Computed values

Calculations on bis(tert-butylimido)bis(dimethylamido)molybdenum adsorbed on a full inhibitor layer of aniline (bound by aniline + OH* → C6H6N* + H2O; 4.5 per nm²), less one molecule per cell, on amorphous Al2O3 film surface with an areal OH density of 7.2/nm² (1.11 nm² cell) with HSE06-D3(BJ)//r2SCAN+rVV10 (remark: not checked against measurements; crowded by its periodic images; one patch of a glass that a learned potential made; the slab has a lower form) yield a molecular adsorption energy (negative if bound) of -0.92 eV.

Calculations on pentakis(dimethylamido)tantalum adsorbed on a full inhibitor layer of aniline (bound by aniline → C6H6N* + ½ H2; 1.9 per nm²) on bare Ru(0001) (1.57 nm² cell) with r2SCAN+rVV10 (remark: not checked against measurements) yield a molecular adsorption energy (negative if bound) of -1.14 eV.

Calculations on decomposition of adsorbed CH3C(C)NC to adsorbed CH3CC and adsorbed CN on the Ni(111) surface with r2SCAN+rVV10//rev-vdW-DF2 (remark: not checked against measurements) yield a reaction energy (each species adsorbed separately) of -0.30 eV.

With LAK with a full core hole on r2SCAN geometries, we obtain for an O atom (neighbours Ga at 1.83 Å (which has 4 O), In at 2.11 Å (5 O), In at 2.14 Å (6 O)) in amorphous multicomponent oxide with In, Ga and Zn cations in a mole ratio of 10:1:1 (defect-free, quenched sample 4, 1 eV broadening, energy scale calibrated to ZnO's measured peak) (remark: such values missed their lab check; a learned potential made the glass) an onset of the O K-edge absorption (where the cross-section reaches 0.25 Mb) of 531.78 eV, a centroid of the O K-edge absorption (over 528 to 548 eV) of 538.30 eV, a peak energy of the O K-edge absorption (1st of 3 peaks) of 533.8 eV, a peak energy of the O K-edge absorption (2nd of 3 peaks) of 536.9 eV and a peak energy of the O K-edge absorption (3rd of 3 peaks) of 539.8 eV.

With r²SCAN, we obtain for cubic gallium(III) arsenide (F-43m, No. 216) (in tension along [210], other stresses relaxed) a volume change (at 15% tensile strain) of 7.5 %, a volume change (at 17.5% tensile strain) of 8.6 %, a volume change (at 20% tensile strain) of 9.5 %, a volume change (at 22.5% tensile strain) of 10.2 %, a volume change (at 25% tensile strain) of 10.2 % and a volume change (at 27.5% tensile strain) of 10.3 %.

With ωB97M-V/SMD//B3LYP-D4, we obtain for the reaction of HF with GeHF(SiH3)2 in water to give GeF2(SiH3)2 and H2 (undissociated molecules at 1 mol/L in pure water, no explicit solvent) (remark: checked against only a few measurements; the continuum hydrates HF too weakly) a Gibbs energy of reaction at 25 °C of -42.7 kJ/mol and an electronic energy of reaction of -37.7 kJ/mol.

With transition-state theory on r2SCAN+rVV10, we obtain for the etch step CH3F(g) → CH3 (on 1 Pt) + F (on 1 Pt) (CH3F breaking its C-F bond) on (111)-oriented platinum with a clean surface (1.07 nm² cell) (remark: not checked against measurements; its electronic state is in doubt) a log10 of the rate of crossing the barrier in s⁻¹ (from the gas at 1 Torr, per free site, 25 °C) of -21.3, a log10 of the rate of crossing the barrier in s⁻¹ (from the gas at 1 Torr, per free site, 250 °C) of -10.7, a log10 of the rate of crossing the barrier in s⁻¹ (from the gas at 1 Torr, per free site, 600 °C) of -4.8, a log10 of the rate constant of crossing the barrier in s⁻¹ (from the adsorbed state, 25 °C) of -17.0, a log10 of the rate constant of crossing the barrier in s⁻¹ (from the adsorbed state, 250 °C) of -4.5 and a log10 of the rate constant of crossing the barrier in s⁻¹ (from the adsorbed state, 600 °C) of 2.2.

With r2SCAN+rVV10, we obtain for NaCl-type AlN with Sc substituting 58.3% of the cations (stress-free, one quasi-random Sc28Al20N48 cell) a volume per cation site of 20.24 Å³.

With r2SCAN+rVV10, we obtain for 12.5 cat.% Gd + 6.25 cat.% Ge co-doped tetragonal Hf0.5Zr0.5O2 (P42/nmc) with compensating O vacancies on 3.12% of O sites (stress-free, one quasi-random Hf13Zr13Gd4Ge2O62 cell) (remark: the tetragonal cell is distorted, and is tetragonal only on average) a density of 8.114 g/cm³ and an effective polar phonon frequency of 228 cm-1.

Calculations on CH3NCCH2 adsorbed on Si-terminated MnP-type RhSi(011) (axes b < a < c) with RPBE//rev-vdW-DF2 (remark: the same calculation in rev-vdW-DF2 missed its lab check) yield an adsorption energy (negative if bound) of -1.24 eV and a formation energy (against CH4(g), NH3(g) and H2(g)) of 4.13 eV.

Calculations on a C atom (bonded to H, O and 2 C) of intact adsorbed AlMe2(OiPr) on Ir(111), with a quarter layer of O in fcc hollows (2×2) (coverage 0.98 per nm²) with r2SCAN ΔSCF on r2SCAN+rVV10 geometries (remark: not checked against measurements; at best metastable, as a reacted form is lower) yield a core-level C 1s binding-energy shift (relative to C bonded to H, O and 2 C in gaseous AlMe2(OiPr), after adding the adsorbate-free surface's work function) of -0.99 eV, an initial-state part of the C 1s shift (relative to C bonded to H, O and 2 C in gaseous AlMe2(OiPr), after adding the adsorbate-free surface's work function) of 1.05 eV and a final-state (screening) part of the C 1s shift (relative to C bonded to H, O and 2 C in gaseous AlMe2(OiPr), after adding the adsorbate-free surface's work function) of -2.04 eV.

Calculations on the reaction Si-C + NH3 → Si-NH2 + H-C of one molecule with one Si-C bond in hydrogenated amorphous silicon carbonitride (a-SiCN:H, 21 at.% H, Si46N32C26H28 cell) (at one 1.88 Å bond picked as typical, with the attacked Si bonded to 2 N and 2 C, and the leaving C to 1 H and 3 Si at angles of 109°, 114° and 116° to the bond) with rev-vdW-DF2 on r2SCAN+rVV10 geometries (remark: barely checked against measurements; the glass is a bond-switching model; this glass's gap and easiest reactions may be those of defects; probably about 0.2 eV too low, to judge by coupled cluster on molecules) yield a transition-state energy (relative to the free gas and the empty glass) of 1.18 eV and an activation barrier (from the molecule's lowest state beside the bond) of 1.80 eV.

With rev-vdW-DF2//r2SCAN+rVV10, we obtain for the reaction Ru(PhEt)(Et-chd) → RuC8H12(H)* + C8H10* (addition of the surface's N-H to its Et-chd ligand and its Ru, with what it took from the surface in brackets, in which further bonds part too; Ru(PhEt)(Et-chd) = (1-ethyl-1,4-cyclohexadiene)(ethylbenzene)ruthenium) on β-Si3N4(0001) surface terminated with 6.0 OH nm⁻² and 6.0 NH nm⁻² (1.50 nm² cell) (remark: r2SCAN+rVV10 missed its lab check on barriers; a higher saddle may lie on the way; a lower path may exist; a spin crossing wasn't calculated; the slab has a lower form) an activation barrier (from the adsorbed state) of 2.71 eV and a transition-state energy (relative to the separated reactants) of 1.95 eV.

Calculations on an As dangling bond (backed by one Al, one Ga and one In) with added Cl near the interface of Al2O3 on As-terminated In0.5Ga0.5As(001) (0.8 Å into the In0.5Ga0.5As from interface 2, the lower As-terminated (001) face of In0.5Ga0.5As against Al2O3) with r²SCAN (remark: one site in one model; one charge is only metastable; a lower structure may be missing; the passivant doesn't stay bonded at the defect; the defect moves or rebonds away from this site; a nearby site is lower; a lower state of another sort isn't counted; the same calculation in HSE06 missed its lab check) yield a transition level above valence band of In0.5Ga0.5As (0/-1) of -0.47 eV.

With PBEsol ΔSCF on r2SCAN geometries, we obtain for a F interstitial in alpha-quartz silicon dioxide (P3221, No. 154) (charge +1, atom: Si with 4 O at 1.58 to 1.79 Å, 2.6 Å from the defect) (remark: such values missed their lab check; metastable, as the same atoms form a lower defect; a lower, rearranged state exists; the frozen core may make Si's shifts 10 to 20% too large) a core-level Si 2p binding-energy shift (relative to the perfect crystal) of 1.73 eV.

Calculations on an O atom (bonded to 1 In, 1 Ga and 1 Zn at 1.81 to 2.10 Å) in low-density amorphous InGaZnO4 (4.75 g/cm³) (defect-free, quenched sample 3) with r²SCAN (remark: such values missed their lab check; a learned potential made the glass) yield a quadrupole coupling C_Q of ¹⁷O of 4.40 MHz and a field-gradient asymmetry η of 0.32.

Calculations on an isolated Mg⁰–Mo⁰ atom pair (lowest electronic state found, spin-unrestricted) with scalar-relativistic CCSD(T) (remark: unlike r2SCAN's) yield a net number of unpaired spins (1.6 Å apart) of 2 and a net number of unpaired spins (2 Å apart) of 6.

Calculations on gaseous In(guan)3 (guan: N,N'-diisopropyl-2-dimethylamidoguanidinato) with PBE0-D3(BJ) yield a In-N distance (centre to ligand) of 2.263 Å, an intrinsic atomic orbital charge on the central In of 1.02 e and a Bader charge on the central In of 1.81 e.

With r2SCAN+rVV10, we obtain for tricarbonyl(trimethylenemethane)ruthenium adsorbed on a full inhibitor layer of trichloro(propyl)silane (bound by Si(nPr)Cl3 → SiC3H7Cl2* + Cl*; 2.0 per nm²) on clean (111) facet of Cu (1.48 nm² cell) (remark: not checked against measurements) a molecular adsorption energy (negative if bound) of -0.56 eV.

With LC-ωPBE-D3(BJ)/SMD//B3LYP-D4, we obtain for Si–Si bond cleavage in the SiGe cluster model Si(GeH3)(SiH3)(OH)-SiH3 by OH⁻ in aqueous solution (3 further explicit waters, etchant at 1 mol/L, associative path) (remark: this method missed its lab check) a Gibbs energy of the reactant complex relative to the separated reactants (25 °C) of -10.0 kJ/mol, a Gibbs energy of the first transition state relative to the separated reactants (Si-O forms, 25 °C) of 49.5 kJ/mol, a Gibbs energy of the first intermediate relative to the separated reactants (adduct, 25 °C) of 17.3 kJ/mol, a Gibbs energy of the second transition state relative to the separated reactants (Si-Si breaks, 25 °C) of 52.4 kJ/mol, a Gibbs energy of the second intermediate relative to the separated reactants (with the bond broken and a new group on the center, 25 °C) of 24.7 kJ/mol and a Gibbs energy of the third transition state relative to the separated reactants (H transfer, 25 °C) of 22.4 kJ/mol.

Calculations on decomposition of adsorbed CCHCHCHCHCO to adsorbed CHCHCHCHC and adsorbed CO on the Rh(111) surface with RPBE//rev-vdW-DF2 yield an activation barrier from the adsorbed reactant of 0.62 eV.

With r2SCAN+rVV10, we obtain for O adsorbed on clean NiAl(110), coverage 8.7 nm⁻² (0.92 nm² cell) (remark: a rebuilt layer, which a real surface needn't reach; from a provisional projection; r2SCAN+rVV10's magnetism here may be an artefact) a mean ICOHP of the intact back bonds to Ni before the modification (surface Al bonded to 1 O of the added atoms) of -1.35 eV and a mean ICOHP of the intact back bonds to Ni after the modification (surface Al bonded to 1 O of the added atoms) of -1.33 eV.

With PBEsol, we obtain for the vacancy-mediated Al self-diffusion jump in hexagonal Al3 Zr4 (P6/mmm, No. 191) (2.72 Å jump with fractional vector 0.5, 0.5, 0) (remark: not checked against measurements) an energy barrier of 1.04 eV.

Calculations on the H-H pair (H_i–H_i) in monoclinic hafnia (P21/c, No. 14) (charge -1, spin 1/2, about Ci symmetry, nucleus: O with 4 Hf at 2.13 to 2.28 Å, 2.73 Å from the atom with the most spin, mean of 2 alike) with PBEsol on HSE06 geometries (remark: this charge is never the stable one) yield an isotropic ¹⁷O hyperfine coupling a of -2.86 MHz, an axial ¹⁷O hyperfine coupling b (A∥ = a + 2b) of -2.65 MHz, a quadrupole coupling eQVzz/h of ¹⁷O of 0.66 MHz and a net spin on the atom (in its Voronoi cell) of 0.024 electrons.